Calculated properties

When Hf6N7 (P-3m1) is calculated with DFT (r2SCAN), the total magnetic moment per atom is 0.00 μB per atom.
We ran DFT (r2SCAN) on a (1 1 0)-oriented surface of Ba3O4Ra (Pm-3m) and found that its E_surf is 0.55 J/m².
We ran r2SCAN, with faces that a learned potential relaxed and DFT didn't on Ge2IrPtTi2 (P-4m2) and found that its formation energy of a 5 nm nanoparticle from MLIP-relaxed slabs (no DFT relaxation) is -0.584 eV atom⁻¹.
We ran r2SCAN+rVV10 on KTi3Sn2Sb3 (P6/mmm) and found that its bulk elastic modulus is 43 GPa.
When BCu9Sb3Te12 (R3) is calculated with DFT (r2SCAN), the volume per atom is 27.0 Å³ per atom.
When CaScAl3O7 (Cc) is calculated with hybrid DFT (HSE06), the volume per atom is 13.4 Å³ per atom.
We ran hybrid DFT (HSE06) on CuF7Hf (P2_1) and found that its computed direct band gap is 3.59 eV and its computed band gap with SOC is 3.58 eV.
We ran DFT (r2SCAN) on a neutral sodium monovacancy in NaPd6Ta (P4/mmm) and found that its vacancy formation energy of the least electronegative element is 1.50 eV and its change in net magnetic moment per vacancy is 0.00 μB.
When a (1 1 0)-oriented surface of AlCu2Ni (F-43m) (no spin) is calculated with DFT (r2SCAN), the work function Φ is 4.86 eV.
We ran G0W0 with spin-orbit coupling on Be2H3NTe2 (Cmc2_1) and found that its computed band gap is 3.57 eV.
We ran DFT (r2SCAN) on CdH12Mg3Na4 (P-1) and found that its total magnetic moment per atom is 0.00 μB per atom.
When C3Cr2Ti2 (C2/m) is calculated with DFT (r2SCAN), the rigidity modulus is 138 GPa and the E is 335 GPa.
When a (2 0 -1)-oriented surface of Al7Pt4Y3 (C2/m) is calculated with DFT (r2SCAN), the E_surf is 1.51 J/m².
When Br16Cd3MgSb8Si2 (P3m1) is calculated with r2SCAN+rVV10, the formation energy per atom is -0.74 eV atom⁻¹.
We ran DFT (PBEsol) on Tl3CaCdTa3O14 (C2/c) and found that its bulk elastic modulus is 141 GPa.
We ran DFT (r2SCAN) on N6Ti7 (R-3) and found that its volume per atom is 10.2 Å³ per atom.